First-principles data

## MgZnO2 (space group R-3m), (10-17) surface, ending in half a plane of Zn over O
r2SCAN results
unoccupied surface-state position below the conduction band edge: 0.82 eV
isotropic part of the surface stress tensor (positive for tension): 1.4 N/m